| compound | space group | system | theory | average nearest-neighbor outward relaxation at the defect site [angstrom] | maximum displacement of a host atom from its unrelaxed position [angstrom] |
|---|---|---|---|---|---|
| ZrTiTa2Si8 | Amm2 | neutral Si-on-Ta antisite, 36-atom cell | DFT-r2SCAN | -0.030 | 0.189 |
| tetragonal GaCu3La2Ge4 | P-4m2, #115 | neutral gallium on the germanium site (site 2 of 3), 30-atom cell | DFT-r2SCAN | 0.001 | 0.051 |
| ZrMoS2Te2 | P3m1 | neutral S vacancy (next to 3 Mo), 24-atom cell | r2SCAN+rVV10 | 0.051 | 0.229 |
| Au4In2Sb | P21/m | neutral Au vacancy (10-fold site), 28-atom cell | DFT-r2SCAN | -0.071 | 0.234 |
| tetragonal InPd6W | P4/mmm, #123 | neutral palladium vacancy (next to 2 In, 8 Pd and 2 W), 32-atom cell | DFT-r2SCAN | -0.044 | 0.104 |
| tetragonal Ga2InTe4 | I-4, #82 | neutral gallium vacancy, 35-atom cell | DFT-PBEsol | -0.213 | 0.241 |
| Sr3Ag8In3 | C2/m | neutral In vacancy (next to 6 Ag and 2 In), 28-atom cell | DFT-r2SCAN | -0.009 | 0.091 |
| monoclinic In4P2AsSb | Cm, #8 | neutral indium vacancy (site 2 of 8), 32-atom cell | DFT-r2SCAN | -0.349 | 0.849 |
| orthorhombic Ta2SrNaO6 | Cmmm, #65 | neutral oxygen vacancy (site 2 of 3), 30-atom cell | DFT-r2SCAN | -0.052 | 0.173 |
| Ti3Co5B2 | P4/mbm | neutral B vacancy, 40-atom cell | DFT-r2SCAN | 0.032 | 0.117 |
| HgZn5S6 | P3m1 | neutral Zn vacancy (site 1 of 5), 36-atom cell | DFT-r2SCAN | -0.012 | 0.092 |
| hexagonal AuMn4C2As | P-6m2, #187 | neutral carbon vacancy, 32-atom cell | DFT-r2SCAN | 0.057 | 0.068 |
| cubic InAgIrMg | F-43m, #216 | neutral silver on the iridium site, 32-atom cell | DFT-r2SCAN | 0.067 | 0.077 |
| orthorhombic MoW2Ta3 | Cmmm, #65 | neutral molybdenum on the tantalum site (next to 2 Mo and 6 W), 36-atom cell | DFT-r2SCAN | -0.026 | 0.031 |
| orthorhombic SnHf2GeO8 | Pmmm, #47 | neutral hafnium vacancy (site 2 of 3), 24-atom cell | DFT-r2SCAN | 0.135 | 0.194 |
| trigonal AlZr3CN | P-3m1, #164 | neutral carbon vacancy, 36-atom cell | DFT-PBEsol | 0.066 | 0.070 |